DFT results

Task: estimate the r²SCAN result for Y4RuIr3 (I4/mmm).
Answer: reflectivity at 450 nm 33 %, reflectivity at 550 nm 47 %, reflectivity at 633 nm 61 % and reflectivity at 650 nm 63 %

Task: estimate the r²SCAN result for cubic Hf₆PtBi (Pm3̄).
Answer: reflectivity at 450 nm 49 %, reflectivity at 550 nm 62 %, reflectivity at 633 nm 68 % and reflectivity at 650 nm 68 %

Q: What does r²SCAN give for Sr3NiGa10 (Pmmm)?
A: The reflectivity at 450 nm is 52 %, the reflectivity at 550 nm is 53 %, the reflectivity at 633 nm is 53 % and the reflectivity at 650 nm is 52 %.

Task: estimate the r²SCAN result for tetragonal Sr₂NiPt₃Ge₄ (P4̄m2).
Answer: reflectivity at 450 nm 49 %, reflectivity at 550 nm 56 %, reflectivity at 633 nm 64 % and reflectivity at 650 nm 66 %

Q: What does r²SCAN give for hexagonal Zr₃Pt₂AuAl₃ (P6̄2m)?
A: The reflectivity at 450 nm is 56 %, the reflectivity at 550 nm is 55 %, the reflectivity at 633 nm is 55 % and the reflectivity at 650 nm is 56 %.

Q: What does r²SCAN give for monoclinic La₂RhPd (P2₁/m)?
A: The reflectivity at 450 nm is 53 %, the reflectivity at 550 nm is 54 %, the reflectivity at 633 nm is 53 % and the reflectivity at 650 nm is 52 %.

Task: estimate the r²SCAN result for monoclinic Y₈NiSn₂ (C2/m).
Answer: reflectivity at 450 nm 46 %, reflectivity at 550 nm 47 %, reflectivity at 633 nm 49 % and reflectivity at 650 nm 50 %

Task: estimate the r²SCAN result for CoZn13 (C2/m).
Answer: reflectivity at 450 nm 71 %, reflectivity at 550 nm 69 %, reflectivity at 633 nm 67 % and reflectivity at 650 nm 67 %

Q: What does r²SCAN give for orthorhombic Ca₂Pd₃Al₅ (Ibam)?
A: The reflectivity at 450 nm is 46 %, the reflectivity at 550 nm is 58 %, the reflectivity at 633 nm is 66 % and the reflectivity at 650 nm is 67 %.

Q: What does r²SCAN give for B2 VRu (Pm3̄m)?
A: The reflectivity at 450 nm is 64 %, the reflectivity at 550 nm is 57 %, the reflectivity at 633 nm is 59 % and the reflectivity at 650 nm is 58 %.

Task: estimate the r²SCAN result for NbCuSi (P4/nmm).
Answer: reflectivity at 450 nm 49 %, reflectivity at 550 nm 50 %, reflectivity at 633 nm 52 % and reflectivity at 650 nm 52 %

Q: What does r²SCAN give for orthorhombic ErSi (erbium monosilicide) (Pnma)?
A: The reflectivity at 450 nm is 46 %, the reflectivity at 550 nm is 44 %, the reflectivity at 633 nm is 42 % and the reflectivity at 650 nm is 43 %.

Q: What does r²SCAN give for hexagonal Mg₃Pd₅Ag (P6₃/mcm)?
A: The reflectivity at 450 nm is 53 %, the reflectivity at 550 nm is 58 %, the reflectivity at 633 nm is 58 % and the reflectivity at 650 nm is 59 %.

Q: What does r²SCAN give for tetragonal TiRuIr₆ (P4/mmm)?
A: The reflectivity at 450 nm is 69 %, the reflectivity at 550 nm is 67 %, the reflectivity at 633 nm is 64 % and the reflectivity at 650 nm is 66 %.

Task: estimate the r²SCAN result for orthorhombic Nb₁₄IrPd (Cmmm).
Answer: reflectivity at 450 nm 56 %, reflectivity at 550 nm 65 %, reflectivity at 633 nm 67 % and reflectivity at 650 nm 67 %

Q: What does r²SCAN give for tetragonal La₂PtCuAs₂O₂ (P4̄m2)?
A: The reflectivity at 450 nm is 36 %, the reflectivity at 550 nm is 29 %, the reflectivity at 633 nm is 17 % and the reflectivity at 650 nm is 15 %.